{"compound": "monoclinic C₉H₁₂N₄O₂S", "space_group": "C2/m, no. 12", "method": "r²SCAN+rVV10 shifted to the HSE06 gap", "refractive index along the b axis at 589 nm": 1.53, "n(589 nm) at 59° from c": 1.87, "n (λ = 589 nm, E at 30° to a)": 2.02}
{"compound": "Cs2PdSb2", "space_group": "Cmcm", "method": "r²SCAN+rVV10 shifted to the HSE06 gap", "n_a(589 nm)": 3.41, "refractive index along the b axis at 589 nm": 2.99, "n (E ∥ c, λ = 589 nm)": 3.08}
{"compound": "Na3FeSiO4(BO3)", "space_group": "P21/m", "method": "r²SCAN+U shifted to the HSE06 gap", "refractive index along the b axis at 589 nm": 1.66, "n_a(589 nm)": 2.09, "n (E ∥ c, λ = 589 nm)": 3.35}
{"compound": "Hg2MnTe3", "space_group": "P3m1", "method": "r²SCAN+rVV10 shifted to the HSE06 gap", "ordinary index n_o at 589 nm (E ⊥ c)": 3.45, "n (E ∥ c, λ = 589 nm)": 3.83}
{"compound": "ganomalite (MnPb₉Ca₅Si₉O₃₃)", "method": "r²SCAN+U shifted to the HSE06 gap", "ordinary index n_o at 589 nm (E ⊥ c)": 1.92, "n (E ∥ c, λ = 589 nm)": 1.93, "expt.": "refractive index = 1.91 (ganomalite, at 589 nm, in the basal plane), refractive index = 1.945 (ganomalite, at 589 nm, along c)"}
{"compound": "monoclinic MgMn₂O₄ (magnesium manganite)", "space_group": "P2₁, no. 4", "method": "r²SCAN+U shifted to the HSE06 gap", "n (λ = 589 nm, E at 30° to a)": 2.31, "refractive index along the b axis at 589 nm": 2.33, "n(589 nm) at 17° from c": 2.47}
{"compound": "LiBaHoTe3", "space_group": "Cmcm", "method": "r²SCAN+rVV10 shifted to the HSE06 gap", "n_a(589 nm)": 3.17, "refractive index along the b axis at 589 nm": 2.88, "n (E ∥ c, λ = 589 nm)": 2.92}
{"compound": "Rb2NaI3", "space_group": "Immm", "method": "r²SCAN+rVV10 shifted to the HSE06 gap", "n_a(589 nm)": 1.78, "refractive index along the b axis at 589 nm": 1.78, "n (E ∥ c, λ = 589 nm)": 1.79}
{"compound": "orthorhombic SrBa₃Si₂", "space_group": "Pmc2₁, no. 26", "method": "r²SCAN shifted to the HSE06 gap", "n_a(589 nm)": 3.45, "refractive index along the b axis at 589 nm": 3.59, "n (E ∥ c, λ = 589 nm)": 4.06}
{"compound": "K₂Zn(SO₄)₂·6H₂O Tutton salt", "method": "r²SCAN shifted to the HSE06 gap", "refractive index at 589 nm normal to the bc plane": 1.51, "refractive index along the b axis at 589 nm": 1.51, "n (E ∥ c, λ = 589 nm)": 1.52, "expt.": "refractive index = 1.4833 (at 589 nm, middle principal value, 298 K), refractive index = 1.4836 (single crystal, at 589 nm, middle principal value)"}
{"compound": "trigonal UK₂Br₆", "space_group": "P3̄1m, no. 162", "method": "r²SCAN+rVV10 shifted to the HSE06 gap", "ordinary index n_o at 589 nm (E ⊥ c)": 1.71, "n (E ∥ c, λ = 589 nm)": 1.69}
{"compound": "monoclinic ZnCr₂Se₄O₁₂", "space_group": "Pc, no. 7", "method": "r²SCAN+U shifted to the HSE06 gap", "n(589 nm) at 24° from c": 1.96, "refractive index along the b axis at 589 nm": 1.96, "n (λ = 589 nm, E at 22° to a)": 2.00}
{"compound": "trigonal Ca₂TlCs₃Br₉", "space_group": "P3̄m1, no. 164", "method": "r²SCAN+rVV10 shifted to the HSE06 gap", "ordinary index n_o at 589 nm (E ⊥ c)": 1.99, "n (E ∥ c, λ = 589 nm)": 2.02}
{"compound": "orthorhombic GaBiSr₂S₅", "space_group": "Cmc2₁, no. 36", "method": "r²SCAN+rVV10 shifted to the HSE06 gap", "n_a(589 nm)": 2.76, "refractive index along the b axis at 589 nm": 2.68, "n (E ∥ c, λ = 589 nm)": 2.69}
{"compound": "triclinic C₁₁H₉ClN₄OS₂", "space_group": "P1̄, no. 2", "method": "r²SCAN+rVV10 shifted to the HSE06 gap", "n (λ = 589 nm, E at 48° to a)": 1.60, "refractive index at 589 nm in a direction 34° from the b axis": 1.97, "refractive index approximately perpendicular to (001) at a wavelength of 589 nm": 2.22}
{"compound": "Na2ThUN4", "space_group": "P2/m", "method": "r²SCAN shifted to the HSE06 gap+SOC", "refractive index (589 nm, nearly ⊥ bc plane)": 2.31, "refractive index along the b axis at 589 nm": 2.92, "n(589 nm) at 4° from c": 2.95}